| compound | space group | system | method | result |
|---|---|---|---|---|
| wurtzite AlN | P63mc | Zn on Al's site next to a vacancy of N, charge +1, spin 1/2, about Cs symmetry, nucleus: Al with 3 N at 1.84 to 1.85 Å, with the most spin, mean of 2 alike | PBEsol on HSE06 geometries | aluminum-27 nuclear quadrupole coupling eQV_zz/h 21.5 MHz; spin-up minus spin-down electron count in the atom's Voronoi cell 0.206 electrons |
| α-Al$_2$O$_3$ | - | Tc dopant on an Al site, charge +1, spin 3/2, about C3 symmetry, nucleus: Al with 6 O at 1.82 to 2.01 Å, 2.86 Å from the atom with the most spin, mean of 3 alike | hybrid DFT (HSE06) | aluminum-27 nuclear quadrupole coupling eQV_zz/h -2.59 MHz; η$_{EFG}$ 0.26; spin-up minus spin-down electron count in the atom's Voronoi cell 0.003 electrons; PAW-sphere s spin population of the atom 0.002 electrons |